triclinic IrO(NO3)2 (P1, no. 1) by r²SCAN+rVV10 => interchain Eb 125 meV/Å